HSE06 hybrid DFT predicts that BSi2As (I-42d, #122) (at 1.5 GPa) has a mean atomic volume of 15.9 Å3/atom.

PET-OMAD-S (machine-learned potential) gives Sn8SSe6Te (Cmmm, #65) a mean atomic volume of 26.5 Å3/atom.

HSE06 hybrid DFT predicts that Al4As2PSb (I-4, #82) (on the lattice of Ga4As2PSb) (remark: without LO-TO splitting) has a top zone-centre optical mode of 400 cm⁻¹.

TM predicts that Sn2CSi5 (P-42m, #111) has a mean atomic volume of 19.8 Å3/atom.

B1WC predicts that CdZn3Se3Te (P3m1) (+1.5% uniaxial strain along [11-20], other dimensions held) has a calculated bandgap of 0.64 eV.

OFR2 gives Ti2Co3NiAl6 (I4mm, #107) (at 1.5 GPa) a D(E) averaged from about 0.4 eV below to about 0.4 eV above E_F of 0.605 states/eV per atom.

r2SCAN+SOC predicts that PtAu5 (C2/m, #12) (at 4 GPa) has a D(E) averaged from about 0.2 eV below to about 0.2 eV above E_F of 0.344 states/eV per atom.

r2SCAN meta-GGA gives Zr2Mg (I4/mmm, #139) (on the lattice of Zr2Cd) a ρ(300 K) of 53.2 uOhm cm.

MEAM (force field) predicts that CoPt3 (C2/m, #12) has a lowest zone-center optical phonon frequency (negative if imaginary) of 97.03 cm⁻¹.

DFT (PBEsol) predicts that BaSrCaB2O6 (Cm, #8) has a static relative permittivity of 13.1.

DFT (PBEsol) predicts that HfW (P4/nmm) has a calculated bandgap of 0.00 eV.

DFT (PBEsol) predicts that MgScRh (P-62m) has a bulk modulus of 99 GPa.

GW (G0W0@r2SCAN) predicts that Ba2SiO4 (I4/mmm, #139) has a calculated bandgap of 4.52 eV.

r2SCAN meta-GGA gives Sr2OI2 (Ibam) (+2% biaxial strain in the (100) plane) a maximum distance from O to its first-shell neighbors of 2.390 Å and a (100) out-of-plane strain of -3.057 %.

r2SCAN meta-GGA gives Ca2AuP (R3m, #160) (on the lattice of Ba2AuP) (remark: doubtful: two programs disagree under PBEsol) an average distance from the Ca site to its 6 nearest neighbors of 3.250 Å.

HSE06 hybrid DFT predicts that TiAg (P-3m1, #164) (2 + 2 superlattice) has a calculated bandgap of 0.00 eV.

HSE06+D3(BJ) gives Sb2SSeTe (P2_1/m, #11) (+2% biaxial strain in the (010) plane) a calculated bandgap of 0.33 eV.

DFT-LDA gives Cs3Au2I (Immm, #71) an electron effective mass of 0.44 m_0.

WC gives Hf2VRu (P4/mmm) (remark: not the ground state) a D(E) averaged from about 0.2 eV below to about 0.2 eV above E_F of 1.220 states/eV per atom, a ⟨v_F⟩ of 3.259 10⁵ m/s, a spin polarization near E_F of -19.48 % and a largest local spin magnetic moment μ_spin of 0.927 μ_B.

B1WC predicts that Ca2CdSO6 (R-3, #148) has a calculated bandgap of 3.75 eV.

PBEsol0 gives antiperovskite Mg3NAs (at 2.5 GPa) a calculated bandgap of 3.00 eV.

DFT (PBEsol) gives AuPd2In (P4/mmm, #123) a D(E) averaged from about 0.2 eV below to about 0.2 eV above E_F of 0.186 states/eV per atom, a ⟨v_F⟩ of 6.379 10⁵ m/s, a shear modulus (VRH average) of 63.24 GPa, a polycrystalline Young's modulus (Hill) of 168.5 GPa, a single-crystal elastic constant C11 of 230.6 GPa and a single-crystal elastic constant C12 of 126.7 GPa.

PET-OMat-S (machine-learned potential) predicts that ScPd2Au (P4/mmm, #123) has a shear modulus (VRH average) of 61.51 GPa, a polycrystalline Young's modulus (Hill) of 160.6 GPa, a single-crystal elastic constant C11 of 198.4 GPa, a single-crystal elastic constant C12 of 108.9 GPa, a single-crystal elastic constant C13 of 106.0 GPa and a single-crystal elastic constant C33 of 201.8 GPa.

r2SCAN meta-GGA gives MgZn5Te6 (P3m1) a cell length a of 4.356 Å, a lattice parameter c of 21.48 Å, a crystallographic density D_x of 5.256 g/cc, an avg. NN distance r_NN of 2.657 Å, a minimum first-shell coordination distance d_min of Zn of 2.643 Å and a maximum distance from Zn to its first-shell neighbors of 2.665 Å.

PET-MAD-S 1.6 (machine-learned potential) gives K2Li4BiAs (Pmm2) a lowest zone-center optical phonon frequency (negative if imaginary) of 71.37 cm⁻¹.

HSE06 hybrid DFT predicts that Al6N2P2SbAs (P1, #1) (remark: doubtful: it includes the strain energy of another functional's geometry) has a formation energy from the elements of -0.65 eV/atom.

DFT (PBEsol) predicts that Au3Cu2In (P-6m2, #187) has a single-crystal elastic constant C44 of 40.90 GPa, a Poisson's ratio ν_H in the Hill approximation of 0.420, a longitudinal wave velocity of the polycrystalline aggregate of 3.434 km/s, a transverse acoustic velocity v_T in polycrystalline form of 1.274 km/s and a Debye temperature derived from elastic moduli of 170.7 K.

HSE06 hybrid DFT gives CaPdO3 (R-3) a formation energy from the elements of -1.47 eV/atom.

PET-OMAD-S (machine-learned potential) gives CaTl2Te4 (Cccm, #66) a bulk modulus of 28 GPa.

r2SCAN meta-GGA gives Cu2GaAlOSe3 (P1, #1) (on the lattice of Cu2InAlOSe3) a lowest zone-center optical phonon frequency (negative if imaginary) of 51.99 cm⁻¹.

r2SCAN meta-GGA predicts that Ti3AuN (Pm-3m, #221) has a calculated bandgap of 0.00 eV.

HSE06 hybrid DFT predicts that HfPbGe2O8 (P2/m, #10) (on the lattice of HfSnGe2O8) has a calculated bandgap of 2.58 eV.